| crystal | symmetry | case | method | position of the highest occupied 4f level (r2SCAN+U) [eV] | lowest empty 4f level in r2SCAN+U [eV] |
|---|---|---|---|---|---|
| GdNiO3 | Pnma, orthorhombic | U: 5, valence: 3 | r2SCAN+U, with Gd³⁺ and U = 5 eV | -5.8 | 5.9 |
| Ag6Cu2F32K5Tb | P2, monoclinic | U: 5, valence: 3 | r2SCAN+U, with Tb³⁺ and U = 5 eV | 0.1 | 6.2 |